AuGe₂, slab model of the (311) surface, about 8 Å thick, with In for the outermost Ge | DFT (PBE) (remark: doubtful) | electronic density of states near the Fermi level (within about 0.2 eV) 0.381 states/eV per atom
HfSnS₄ [No. 156], point defect As_S (site 4 of 4), 6.25% As | rev-vdW-DF2 (remark: doubtful) | total magnetization of the cell 0.376 μ_B | largest on-site spin moment 0.093 μ_B
SnBi [I-4m2], (100) surface, 18.6 Å film | r2SCAN meta-GGA (remark: doubtful: it includes the strain energy of another functional's geometry) | γ_surf 0.3 J/m^2
Ca₂Pd₃Ge [No. 166], neutral point defect Va_Ca, 24-atom cell | DFT (PBEsol) | average outward movement of the atoms coordinating the defect site -0.054 Å | max. displacement of host atoms 0.628 Å
PdInSn2 [P-3m1], (11-20) surface, 6.7 Å film | DFT (PBEsol) | electronic density of states near the Fermi level (within about 0.2 eV) 0.536 states/eV per atom
Y₂Sc₃N₅ [No. 12], point defect C_N (next to 3 Sc and 3 Y), 1 in 15 | DFT (PBEsol) | lattice parameter a 10.87 Å | unit-cell edge length b 3.287 Å | unit-cell edge length c 8.081 Å | mean distance between the dopant and its 6 nearest neighbours 2.360 Å | change in cell volume per atom 0.737 %
ordered W₀.₅Mo₀.₅Si₂(110) [No. 67], 3.9 Å film | rSCAN (remark: doubtful: it includes the strain energy of another functional's geometry) | γ_surf 2.5 J/m^2
ScBi₂SbTe₆, point defect Ga_Bi (site 2 of 2) in a sheet, 1 in 4 | WC | computed largest E_g near the Fermi energy 0.715 eV | computed E_LUMO − E_HOMO 0.715 eV
InGa₂Bi₃ [No. 156], neutral point defect Liᵢ, 24-atom cell, from the pure elements | SevenNet-l3i5 (machine-learned potential) | defect formation energy -0.6 eV
ilmenite-type MgTiO₃, point defect P_O, 16.7% P | r2SCAN meta-GGA | total magnetization of the cell 1 μ_B | largest on-site spin moment 0.375 μ_B
ScGe₂SbSe₅ [No. 156], two-dimensional structure, 1 layer | DFT-LDA | CBM effective mass 0.94 m0
SrNbRu2Si2 [P4mm], W substituting for Nb, 1 in 4 | DFT (PBE) | lattice parameter a 4.081 Å | unit-cell edge length c 7.127 Å | mean distance between the dopant and its 9 nearest neighbours 2.785 Å | change in cell volume per atom -1.428 %